Simulation summary

Within scalar-relativistic PBE0, an isolated neutral Co–Ag atom pair (lowest unrestricted SCF solution located) (remark: unlike r2SCAN's) is found to have a number of unpaired electrons (n_α − n_β) at r = 1.4 Å of 4. Within scalar-relativistic CCSD(T), an isolated pair of neutral Zr and Cd atoms (lowest electronic state found, spin-unrestricted) (remark: unlike r2SCAN's) is found to have a number of unpaired electrons (n_α − n_β) at r = 0.5 Å of 4 and a number of unpaired electrons (n_α − n_β) at r = 2.8 Å of 2. Within scalar-relativistic Hartree-Fock, an isolated neutral C–V atom pair (lowest unrestricted SCF solution located) (remark: unlike r2SCAN's) is found to have a number of unpaired electrons (n_α − n_β) at r = 0.4 Å of 3, a number of unpaired electrons (n_α − n_β) at r = 0.45 Å of 3, a number of unpaired electrons (n_α − n_β) at r = 1 Å of 3 and a number of unpaired electrons (n_α − n_β) at r = 1.4 Å of 3. an isolated system of two neutral oxygen atoms (lowest unrestricted SCF solution located) was studied in scalar-relativistic r2SCAN, where its number of unpaired electrons (n_α − n_β) at r = 0.9 Å equals 2, its number of unpaired electrons (n_α − n_β) at r = 1 Å equals 2 and its number of unpaired electrons (n_α − n_β) at r = 1.1 Å equals 2. Within scalar-relativistic ωB97M-V, an isolated neutral Ga–Y atom pair (lowest unrestricted SCF solution located) (remark: unlike r2SCAN's) is found to have a number of unpaired electrons (n_α − n_β) at r = 0.9 Å of 0.00 and a number of unpaired electrons (n_α − n_β) at r = 2.2 Å of 2. an isolated neutral Cu–Ir atom pair (lowest unrestricted SCF solution located) was studied in scalar-relativistic ωB97M-V (remark: unlike r2SCAN's), where its number of unpaired electrons (n_α − n_β) at r = 1.6 Å equals 0.00. an isolated neutral Sc–Re atom pair (lowest unrestricted SCF solution located) was studied in scalar-relativistic CCSD(T) (remark: unlike r2SCAN's), where its number of unpaired electrons (n_α − n_β) at r = 2 Å equals 0.00. Within scalar-relativistic LDA, an isolated pair of neutral Xe and La atoms (lowest electronic state found, spin-unrestricted) (remark: unlike r2SCAN's) is found to have a number of unpaired electrons (n_α − n_β) at r = 0.8 Å of 1, a number of unpaired electrons (n_α − n_β) at r = 0.9 Å of 1, a number of unpaired electrons (n_α − n_β) at r = 1.4 Å of 1, a number of unpaired electrons (n_α − n_β) at r = 1.5 Å of 3, a number of unpaired electrons (n_α − n_β) at r = 3 Å of 1 and a number of unpaired electrons (n_α − n_β) at r = 3.25 Å of 1. Within scalar-relativistic r2SCAN, an isolated neutral Sc–Au atom pair (lowest unrestricted SCF solution located) is found to have a number of unpaired electrons (n_α − n_β) at r = 0.3 Å of 4, a number of unpaired electrons (n_α − n_β) at r = 0.35 Å of 0.00, a number of unpaired electrons (n_α − n_β) at r = 0.4 Å of 0.00, a number of unpaired electrons (n_α − n_β) at r = 0.45 Å of 0.00, a number of unpaired electrons (n_α − n_β) at r = 0.5 Å of 4 and a number of unpaired electrons (n_α − n_β) at r = 0.6 Å of 4. an isolated neutral He–Hf atom pair (lowest unrestricted SCF solution located) was studied in scalar-relativistic r2SCAN, where its number of unpaired electrons (n_α − n_β) at r = 1.4 Å equals 2, its number of unpaired electrons (n_α − n_β) at r = 1.5 Å equals 2, its number of unpaired electrons (n_α − n_β) at r = 1.6 Å equals 2, its number of unpaired electrons (n_α − n_β) at r = 1.8 Å equals 2, its number of unpaired electrons (n_α − n_β) at r = 2 Å equals 2 and its number of unpaired electrons (n_α − n_β) at r = 2.2 Å equals 2. Within scalar-relativistic MP2, an isolated neutral Si–Ru atom pair (lowest unrestricted SCF solution located) (remark: unlike r2SCAN's) is found to have a number of unpaired electrons (n_α − n_β) at r = 0.5 Å of 0.00, a number of unpaired electrons (n_α − n_β) at r = 1.5 Å of 0.00, a number of unpaired electrons (n_α − n_β) at r = 1.6 Å of 0.00 and a number of unpaired electrons (n_α − n_β) at r = 1.8 Å of 0.00. Within scalar-relativistic ωB97M-V, an isolated pair of neutral Y and Nb atoms (lowest electronic state found, spin-unrestricted) (remark: unlike r2SCAN's) is found to have a number of unpaired electrons (n_α − n_β) at r = 0.3 Å of 2, a number of unpaired electrons (n_α − n_β) at r = 1.3 Å of 2, a number of unpaired electrons (n_α − n_β) at r = 1.4 Å of 2, a number of unpaired electrons (n_α − n_β) at r = 1.5 Å of 2, a number of unpaired electrons (n_α − n_β) at r = 1.6 Å of 2 and a number of unpaired electrons (n_α − n_β) at r = 1.8 Å of 2. an isolated pair of neutral He and Nb atoms (lowest electronic state found, spin-unrestricted) was studied in scalar-relativistic CCSD(T) (remark: unlike r2SCAN's), where its number of unpaired electrons (n_α − n_β) at r = 1.1 Å equals 3. Within scalar-relativistic CCSD(T), an isolated neutral Ca–La atom pair (lowest unrestricted SCF solution located) (remark: less sure, as one determinant describes the pair poorly; unlike r2SCAN's) is found to have a number of unpaired electrons (n_α − n_β) at r = 2.2 Å of 1 and a number of unpaired electrons (n_α − n_β) at r = 2.4 Å of 1. Within scalar-relativistic Hartree-Fock, an isolated neutral Si–Ca atom pair (lowest unrestricted SCF solution located) (remark: unlike r2SCAN's) is found to have a number of unpaired electrons (n_α − n_β) at r = 0.7 Å of 2 and a number of unpaired electrons (n_α − n_β) at r = 1.8 Å of 2. an isolated neutral Cd–In atom pair (lowest unrestricted SCF solution located) was studied in scalar-relativistic LDA (remark: unlike r2SCAN's), where its number of unpaired electrons (n_α − n_β) at r = 0.5 Å equals 3 and its number of unpaired electrons (n_α − n_β) at r = 1.5 Å equals 1. Within scalar-relativistic CCSD(T), an isolated pair of neutral K and Ga atoms (lowest electronic state found, spin-unrestricted) (remark: unlike r2SCAN's) is found to have a number of unpaired electrons (n_α − n_β) at r = 0.3 Å of 0.00. Within scalar-relativistic r2SCAN, an isolated neutral Sc–Cs atom pair (lowest unrestricted SCF solution located) (remark: spin-contaminated, so the true ground state's may differ) is found to have a number of unpaired electrons (n_α − n_β) at r = 0.35 Å of 0.00 and a number of unpaired electrons (n_α − n_β) at r = 1.5 Å of 2. Within scalar-relativistic Hartree-Fock, an isolated neutral W–Hg atom pair (lowest unrestricted SCF solution located) (remark: unlike r2SCAN's) is found to have a number of unpaired electrons (n_α − n_β) at r = 0.6 Å of 4, a number of unpaired electrons (n_α − n_β) at r = 0.7 Å of 4, a number of unpaired electrons (n_α − n_β) at r = 1.5 Å of 6, a number of unpaired electrons (n_α − n_β) at r = 1.6 Å of 6 and a number of unpaired electrons (n_α − n_β) at r = 1.8 Å of 6. Within scalar-relativistic CCSD(T), an isolated pair of neutral Tc atoms (lowest electronic state found, spin-unrestricted) (remark: unlike r2SCAN's) is found to have a number of unpaired electrons (n_α − n_β) at r = 0.45 Å of 2 and a number of unpaired electrons (n_α − n_β) at r = 1.1 Å of 2. an isolated pair of neutral In and Bi atoms (lowest electronic state found, spin-unrestricted) was studied in scalar-relativistic r2SCAN, where its number of unpaired electrons (n_α − n_β) at r = 0.4 Å equals 2, its number of unpaired electrons (n_α − n_β) at r = 0.6 Å equals 4, its number of unpaired electrons (n_α − n_β) at r = 0.7 Å equals 2, its number of unpaired electrons (n_α − n_β) at r = 0.8 Å equals 2, its number of unpaired electrons (n_α − n_β) at r = 0.9 Å equals 2 and its number of unpaired electrons (n_α − n_β) at r = 1 Å equals 0.00. Within scalar-relativistic r2SCAN, an isolated neutral Be–Bi atom pair (lowest unrestricted SCF solution located) is found to have a number of unpaired electrons (n_α − n_β) at r = 1 Å of 1, a number of unpaired electrons (n_α − n_β) at r = 1.1 Å of 1, a number of unpaired electrons (n_α − n_β) at r = 1.2 Å of 1, a number of unpaired electrons (n_α − n_β) at r = 1.3 Å of 1, a number of unpaired electrons (n_α − n_β) at r = 1.4 Å of 1 and a number of unpaired electrons (n_α − n_β) at r = 1.5 Å of 1. Within scalar-relativistic r2SCAN, an isolated pair of neutral B and Xe atoms (lowest electronic state found, spin-unrestricted) is found to have a number of unpaired electrons (n_α − n_β) at r = 1 Å of 3, a number of unpaired electrons (n_α − n_β) at r = 1.1 Å of 3, a number of unpaired electrons (n_α − n_β) at r = 1.2 Å of 3, a number of unpaired electrons (n_α − n_β) at r = 1.3 Å of 3, a number of unpaired electrons (n_α − n_β) at r = 1.4 Å of 3 and a number of unpaired electrons (n_α − n_β) at r = 1.5 Å of 3. Within scalar-relativistic r2SCAN, an isolated pair of neutral Na and P atoms (lowest electronic state found, spin-unrestricted) is found to have a number of unpaired electrons (n_α − n_β) at r = 1.8 Å of 2, a number of unpaired electrons (n_α − n_β) at r = 2 Å of 2, a number of unpaired electrons (n_α − n_β) at r = 2.2 Å of 2 and a number of unpaired electrons (n_α − n_β) at r = 2.4 Å of 2.